Calculated properties

[DFT (PBEsol)] Ba6RhSb2 [P31m, no. 157]: lattice parameter along the a axis = 8.908 angstrom, c-axis length = 4.817 angstrom
[DFT (r2SCAN)] Ir3NiSi2 [Pmc21, no. 26], Si-site Ge (next to 9 Ir and 1 Ni), 1 in every 8 substituted: lattice parameter along the a axis = 3.934 angstrom, cell parameter along the b axis = 7.475 angstrom, c-axis length = 5.325 angstrom, average nearest-neighbor distance at the 10-coordinate dopant site = 2.619 angstrom, change in average atomic volume = 0.887 %
[SevenNet-l3i5 (machine-learned potential)] ordered Ba0.5Sr0.5Ta0.5Nb0.5O3 [F-43m, no. 216]: ΘD (elastic) = 439.2 K
[DFT (r2SCAN)] ordered In0.8Ga0.2N [R3m, no. 160], N-site Sb (site 5 of 5), 1 in every 15 substituted: substitution energy = 3.81 eV
[r2SCAN+rVV10] GeCu2O4 [C2/c], Nb substituting for Ge, 1 in 4 (remark: doubtful): total spin moment per cell = 0.000 μ_B, maximum site-projected spin moment = 0.626 μ_B
[GW (G0W0@r2SCAN)] NaCl-type KBr(001) surface, film thickness 19.7 Å (remark: doubtful): calculated bandgap energy = 7.39 eV; vs measured: bulk KBr (Fm-3m): band gap = 7.6 eV
[DFT (r2SCAN)] Co2PtCu4 [P1, no. 1]: net magnetization = 0.56 μ_B/atom
[B3PW91] PbSnSSe [P21/m, no. 11], neutral S on the Pb site, 32 atoms/cell: calculated widest gap in the density of states around EF = 0.723 eV, calculated occupied-unoccupied gap = 0.476 eV
[r2SCAN+rVV10] GeSb2Te4 [R3m, no. 160], Te-site Si (next to 6 Sb), 1 in every 28 substituted: lattice parameter along the a axis = 4.201 angstrom, c-axis length = 42.46 angstrom, average nearest-neighbor distance at the 6-coordinate dopant site = 2.856 angstrom, change in average atomic volume = -2.155 %
[r2SCAN+SOC] TiNbWRu [Pmmm, no. 47], neutral missing Ru atom, 32-atom cell, μi = μi(pure element): E_f = 3.55 eV
[WC] Ba2LaTi2O7 [I4/mmm, no. 139], neutral missing Ba atom, 24-atom cell, μi = μi(pure element) (remark: doubtful: it includes the strain energy of another functional's geometry): E_f = 2.68 eV
[DD-r2SCANH] β-Y2Si2O7 [C2/m], Ru substituting for Si, 10% Ru: calculated widest gap in the density of states around EF = 5.042 eV, calculated occupied-unoccupied gap = 5.042 eV